{"compound": "CsNbOCl4", "space_group": "C2", "method": "r2SCAN+rVV10", "ΔE(VB1–VB2) [eV]": 0.04}